Calculated properties

zinc-blende GaP (F-43m, no. 216), substitutional Sc on the Ga site, charge-state-specific ground-state geometry by DFT-HSE06 (remark: not checked against measurements) => ΔE^f (q = 0, hydrostatic, ΔV/V0 = -1.5%) 96 meV, ΔE^f (q = 0, hydrostatic, ΔV/V0 = +1.5%) -93 meV, ΔE_form (-2% biaxial strain, (001) plane, q = 0) 129 meV, ΔE_form (+2% biaxial strain, (001) plane, q = 0) -156 meV, ΔE^f (q = 0, σ ∥ [110], ε = -1%) 32 meV, ΔE^f (q = 0, σ ∥ [110], ε = +1%) -38 meV
A-type La2O3, complex of substitutional Zr on the La site and the O vacancy, charge-state-specific ground-state geometry by DFT-HSE06 (remark: the supercell may bias an open shell's anisotropy; not checked against measurements) => shift of the defect formation energy on -1.5% hydrostatic volume change, q = +2, Fermi level pinned at the valence band maximum -86 meV, shift of the defect formation energy on +1.5% hydrostatic volume change, q = +2, Fermi level pinned at the valence band maximum 65 meV, change in defect formation energy at -2% biaxial strain in the (001) plane for charge state +2, with the Fermi level at the VBM -368 meV, strain-induced shift in formation energy for the lowest-energy defect orientation, uniaxial stress along [100], -1% strain, q = +2, EF = E_VBM 25 meV, strain-induced shift in formation energy for the lowest-energy defect orientation, uniaxial stress along [100], +1% strain, q = +2, EF = E_VBM 53 meV
zinc-blende ZnS, complex of substitutional Na on the Zn site and interstitial H, charge-state-specific ground-state geometry by DFT-HSE06 (remark: the pair may not be bound; not checked against measurements) => shift of the defect formation energy on -1.5% hydrostatic volume change, q = -2, Fermi level pinned at the valence band maximum 116 meV, shift of the defect formation energy on +1.5% hydrostatic volume change, q = -2, Fermi level pinned at the valence band maximum -121 meV, formation energy relative to the unstrained crystal at -2% biaxial strain in the (001) plane, most stable orientation, defect charge -2, Fermi energy at the valence band edge 6 meV, formation energy relative to the unstrained crystal at +2% biaxial strain in the (001) plane, most stable orientation, defect charge -2, Fermi energy at the valence band edge -326 meV, strain-induced shift in formation energy for the lowest-energy defect orientation, uniaxial stress along [110], -1% strain, q = -2, EF = E_VBM -60 meV, strain-induced shift in formation energy for the lowest-energy defect orientation, uniaxial stress along [110], +1% strain, q = -2, EF = E_VBM -93 meV
baddeleyite (ZrO2), complex of substitutional F on the O site and substitutional Sc on the Zr site, charge-state-specific ground-state geometry by DFT-HSE06 (remark: the supercell may bias an open shell's anisotropy; not checked against measurements) => shift of the defect formation energy on -1.5% hydrostatic volume change, q = +1, Fermi level pinned at the valence band maximum -1 meV, shift of the defect formation energy on +1.5% hydrostatic volume change, q = +1, Fermi level pinned at the valence band maximum -15 meV, change in defect formation energy at -2% biaxial strain in the (001) plane for charge state +1, with the Fermi level at the VBM -71 meV, change in defect formation energy at +2% biaxial strain in the (001) plane for charge state +1, with the Fermi level at the VBM -22 meV, change in defect formation energy at -1% strain under uniaxial stress along [100], charge state +1, Fermi level at the VBM -8 meV, change in defect formation energy at +1% strain under uniaxial stress along [100], charge state +1, Fermi level at the VBM -2 meV
wurtzite GaN, complex of substitutional Fe on the Ga site and substitutional O on the N site, charge-state-specific ground-state geometry by DFT-HSE06 (remark: not checked against measurements) => shift of the defect formation energy on -1.5% hydrostatic volume change, q = +1, Fermi level pinned at the valence band maximum 27 meV, shift of the defect formation energy on +1.5% hydrostatic volume change, q = +1, Fermi level pinned at the valence band maximum -27 meV, change in defect formation energy at -2% biaxial strain in the (001) plane for charge state +1, with the Fermi level at the VBM 135 meV, change in defect formation energy at +2% biaxial strain in the (001) plane for charge state +1, with the Fermi level at the VBM -16 meV, strain-induced shift in formation energy for the lowest-energy defect orientation, uniaxial stress along [100], -1% strain, q = +1, EF = E_VBM 53 meV, strain-induced shift in formation energy for the lowest-energy defect orientation, uniaxial stress along [100], +1% strain, q = +1, EF = E_VBM 7 meV
wurtzite ZnO, complex of substitutional Li on the Zn site and substitutional Li on the Zn site, charge-state-specific ground-state geometry by DFT-HSE06 (remark: not checked against measurements) => shift of the defect formation energy on -1.5% hydrostatic volume change, q = -1, Fermi level pinned at the valence band maximum -50 meV, shift of the defect formation energy on +1.5% hydrostatic volume change, q = -1, Fermi level pinned at the valence band maximum 32 meV, change in defect formation energy at -2% biaxial strain in the (001) plane for charge state -1, with the Fermi level at the VBM -113 meV, change in defect formation energy at +2% biaxial strain in the (001) plane for charge state -1, with the Fermi level at the VBM 35 meV, strain-induced shift in formation energy for the lowest-energy defect orientation, uniaxial stress along [100], -1% strain, q = -1, EF = E_VBM -33 meV, strain-induced shift in formation energy for the lowest-energy defect orientation, uniaxial stress along [100], +1% strain, q = -1, EF = E_VBM -9 meV
diamond-cubic Ge (Fd-3m), Bi on Ge's site next to P on Ge's site, in its lowest form at each charge by DFT-HSE06 (remark: the pair may not be bound) => shift of the defect formation energy on -1.5% hydrostatic volume change, q = +2, Fermi level pinned at the valence band maximum 102 meV, shift of the defect formation energy on +1.5% hydrostatic volume change, q = +2, Fermi level pinned at the valence band maximum -98 meV, formation energy relative to the unstrained crystal at -2% biaxial strain in the (001) plane, most stable orientation, defect charge +2, Fermi energy at the valence band edge 372 meV, formation energy relative to the unstrained crystal at +2% biaxial strain in the (001) plane, most stable orientation, defect charge +2, Fermi energy at the valence band edge 178 meV, strain-induced shift in formation energy for the lowest-energy defect orientation, uniaxial stress along [110], -1% strain, q = +2, EF = E_VBM 178 meV, strain-induced shift in formation energy for the lowest-energy defect orientation, uniaxial stress along [110], +1% strain, q = +2, EF = E_VBM 44 meV
BN (F-43m), S on N's site next to interstitial H, in its lowest form at each charge by DFT-HSE06 (remark: not checked against measurements) => ΔE^f (q = 0, hydrostatic, ΔV/V0 = -1.5%) 490 meV, ΔE^f (q = 0, hydrostatic, ΔV/V0 = +1.5%) -479 meV, E_f(ε) − E_f(0) for charge state q = 0, biaxial strain ε = -2% in the (001) plane, most favorable orientation 1036 meV, E_f(ε) − E_f(0) for charge state q = 0, biaxial strain ε = +2% in the (001) plane, most favorable orientation -980 meV, strain-induced shift in formation energy for the lowest-energy defect orientation, uniaxial stress along [110], -1% strain, q = 0 252 meV, strain-induced shift in formation energy for the lowest-energy defect orientation, uniaxial stress along [110], +1% strain, q = 0 -257 meV
ordered Hf0.5Zr0.5O2 (Pc, no. 7), complex of substitutional C on the O site and substitutional Ta on the Hf site, atomically ordered alloy, global-minimum geometry for each charge state q by DFT-HSE06 (remark: not checked against measurements) => shift of the defect formation energy on -1.5% hydrostatic volume change, q = -3, Fermi level pinned at the valence band maximum 203 meV, shift of the defect formation energy on +1.5% hydrostatic volume change, q = -3, Fermi level pinned at the valence band maximum -190 meV, change in defect formation energy at -2% biaxial strain in the (001) plane for charge state -3, with the Fermi level at the VBM 146 meV, change in defect formation energy at +2% biaxial strain in the (001) plane for charge state -3, with the Fermi level at the VBM -247 meV, change in defect formation energy at -1% strain under uniaxial stress along [100], charge state -3, Fermi level at the VBM -14 meV, change in defect formation energy at +1% strain under uniaxial stress along [100], charge state -3, Fermi level at the VBM 4 meV
zinc-blende InP (F-43m, no. 216), substitutional Re on the In site, charge-state-specific ground-state geometry by DFT-HSE06 => ΔE^f (q = 0, hydrostatic, ΔV/V0 = -1.5%) -97 meV, ΔE^f (q = 0, hydrostatic, ΔV/V0 = +1.5%) 94 meV, ΔE_form (-2% biaxial strain, (001) plane, q = 0) -120 meV, ΔE_form (+2% biaxial strain, (001) plane, q = 0) 118 meV, ΔE^f (q = 0, σ ∥ [110], ε = -1%) -30 meV, ΔE^f (q = 0, σ ∥ [110], ε = +1%) 29 meV
monoclinic HfO2, complex of substitutional Ca on the Hf site and substitutional W on the Hf site, charge-state-specific ground-state geometry by DFT-HSE06 (remark: the supercell may bias an open shell's anisotropy; not checked against measurements) => shift of the defect formation energy on -1.5% hydrostatic volume change, q = -2, Fermi level pinned at the valence band maximum 135 meV, shift of the defect formation energy on +1.5% hydrostatic volume change, q = -2, Fermi level pinned at the valence band maximum -104 meV, change in defect formation energy at -2% biaxial strain in the (001) plane for charge state -2, with the Fermi level at the VBM 362 meV, change in defect formation energy at +2% biaxial strain in the (001) plane for charge state -2, with the Fermi level at the VBM -306 meV, change in defect formation energy at -1% strain under uniaxial stress along [100], charge state -2, Fermi level at the VBM 117 meV, change in defect formation energy at +1% strain under uniaxial stress along [100], charge state -2, Fermi level at the VBM -118 meV
zinc-blende GaAs (F-43m), Mo on Ga's site, in its lowest form at each charge by DFT-HSE06 => shift of the defect formation energy on -1.5% hydrostatic volume change, q = +1, Fermi level pinned at the valence band maximum 33 meV, shift of the defect formation energy on +1.5% hydrostatic volume change, q = +1, Fermi level pinned at the valence band maximum -30 meV, formation energy relative to the unstrained crystal at -2% biaxial strain in the (001) plane, most stable orientation, defect charge +1, Fermi energy at the valence band edge 121 meV, formation energy relative to the unstrained crystal at +2% biaxial strain in the (001) plane, most stable orientation, defect charge +1, Fermi energy at the valence band edge 85 meV, strain-induced shift in formation energy for the lowest-energy defect orientation, uniaxial stress along [110], -1% strain, q = +1, EF = E_VBM 70 meV, strain-induced shift in formation energy for the lowest-energy defect orientation, uniaxial stress along [110], +1% strain, q = +1, EF = E_VBM 21 meV